Simulation summary

Calculations on CsPdF3 [I4/mcm] with r2SCAN+rVV10 yield a magnetic moment of 0.00 μ_B/atom.